Computed values

We ran r2SCAN on r2SCAN+rVV10 geometries on a Cl atom (bonded to Mo) of intact adsorbed MoO2Cl2 on bare hexagonal La2O3(0001) surface (surface coverage 0.83 nm⁻²) and found that its Bader charge on Cl in the ground state is -0.52 e.

When a Cl atom (in ClH2Si; bonded to Si) of reacted SiH2Cl2 (split into ClH2Si (on N) and Cl (on Si)) on clean (10-10) surface of β-Si3N4 (surface coverage 0.76 nm⁻²) is calculated with r2SCAN on r2SCAN+rVV10 geometries (remark: other products may be lower), the Bader charge on Cl in the ground state is -0.77 e, the Bader charge of Cl with the core hole (hole charge included) is 0.02 e and the core-hole-induced increase in the adsorbate's Bader electron count (overestimates CT) is 0.14.

When a Cl atom (in Cl3Ti; bonded to Ti; accepting an H bond from S; one of 3 alike) of the adsorbed product of the step S-H* + TiCl4 → S-TiCl3* + HCl on Ge(100)(2×1) with 0.5 ML SH and 0.5 ML H paired on each dimer, with SH confined to one side of the row (surface coverage 0.78 nm⁻²) is calculated with r2SCAN on r2SCAN+rVV10 geometries (remark: the product may have lower forms), the Bader charge on Cl in the ground state is -0.56 e and the max–min spread in initial-state Cl 2p3/2 chemical shifts among like atoms is 0.08 eV.

We ran r2SCAN on r2SCAN+rVV10 geometries on a Cl atom (in Cl5W; bonded to W; Cl-W 2.27 Å; one of 2 alike) of reacted WCl6 (split into Cl5W (on O and Zr) and Cl (on Zr)) on clean (-111) face of ZrO2 in the monoclinic phase (surface coverage 0.75 nm⁻²) (remark: other products may be lower) and found that its Bader charge on Cl in the ground state is -0.41 e and its max–min spread in initial-state Cl 2p3/2 chemical shifts among like atoms is 0.19 eV.

When a Cl atom (bonded to Hf) of intact adsorbed HfCl4 on clean (001) face of HfO2 in the monoclinic phase (surface coverage 0.95 nm⁻²) is calculated with r2SCAN on r2SCAN+rVV10 geometries (remark: the surface is metastable, as it has a lower form; partly dissociated, with a bond stretched by over 18%; a bond of the surface opens), the Bader charge on Cl in the ground state is -0.62 e, the Bader charge of Cl with the core hole (hole charge included) is 0.10 e and the core-hole-induced increase in the adsorbate's Bader electron count (overestimates CT) is 0.26.